First-principles data

Q: What does HSE06 on r2SCAN+rVV10 geometries give for the nonpolar orthorhombic Pbcn polymorph of HfO2 at an Si cation fraction of 6.25% (epitaxially strained to the (001) plane of the polar phase at +3% biaxial strain, in its own lowest-energy orientation, single Hf30Si2O64 SQS) (remark: not checked against measurements)?
A: The energy relative to the monoclinic film is 57.8 meV per formula unit.

Task: estimate the HSE06 on r2SCAN+rVV10 geometries result for antipolar orthorhombic (Pbca) Hf0.5Zr0.5O2 with Si on 6.25% of the cation sites (clamped to the polar phase's (001) plane at +1% biaxial strain, in its own lowest orientation, one quasi-random Hf15Zr15Si2O64 cell) (remark: not checked against measurements).
Answer: energy relative to the monoclinic film 111.9 meV per formula unit

Q: What does r2SCAN+rVV10 give for antipolar orthorhombic (Pbca) Hf0.5Zr0.5O2 with Al on 6.25% of the cation sites and compensating vacancies on 1.56% of the O sites (clamped to the polar phase's (001) plane at +3% biaxial strain, in its own lowest orientation, one quasi-random Hf15Zr15Al2O63 cell) (remark: not checked against measurements)?
A: The energy relative to the monoclinic film is 89.6 meV per formula unit.

Task: estimate the HSE06 on r2SCAN+rVV10 geometries result for ZrO2 in the tetragonal P42/nmc structure with Gd replacing 6.25% of the cations, charge-balanced by vacancies on 1.56% of the O sites (epitaxially strained to the (111) plane of the polar phase at +3% biaxial strain, in its own lowest-energy orientation, single Zr30Gd2O63 SQS) (remark: the same calculation in r2SCAN+rVV10 missed its lab check; the tetragonal cell is distorted, and is tetragonal only on average).
Answer: energy relative to the monoclinic film 16.3 meV per formula unit

Q: What does HSE06 on r2SCAN+rVV10 geometries give for Si-doped tetragonal ZrO2 (P42/nmc) with 6.25% of the cation sites substituted (epitaxially strained to the (001) plane of the polar phase at +1% biaxial strain, in its own lowest-energy orientation, single Zr30Si2O64 SQS) (remark: the same calculation in r2SCAN+rVV10 missed its lab check; the tetragonal cell is distorted, and is tetragonal only on average)?
A: The energy relative to the monoclinic film is 30.8 meV per formula unit.

Q: What does DFT-r2SCAN give for Al:ZrO2 in the antipolar Pbca phase, 6.25 cation% Al, with compensating V_O on 1.56% of O sites (epitaxially strained to the (111) plane of the polar phase at +3% biaxial strain, in its own lowest-energy orientation, single Zr30Al2O63 SQS) (remark: not checked against measurements)?
A: The energy relative to the monoclinic film is 71.7 meV per formula unit.

Q: What does HSE06 on r2SCAN+rVV10 geometries give for non-polar orthorhombic (Pbcn) HfO2 with Al on 6.25% of the cation sites and compensating vacancies on 1.56% of the O sites (clamped to the polar phase's (111) plane at +3% biaxial strain, in its own lowest orientation, one quasi-random Hf30Al2O63 cell) (remark: not checked against measurements)?
A: The energy relative to the monoclinic film is 1.7 meV per formula unit.

Task: estimate the r2SCAN+rVV10 result for polar orthorhombic (Pca21) Hf0.5Zr0.5O2 with Ge on 6.25% of the cation sites (epitaxially strained to the (001) plane of the polar phase at +3% biaxial strain, in its own lowest-energy orientation, single Hf15Zr15Ge2O64 SQS) (remark: not checked against measurements; the best-oriented polar phase is strongly distorted).
Answer: energy relative to the monoclinic film 56.6 meV per formula unit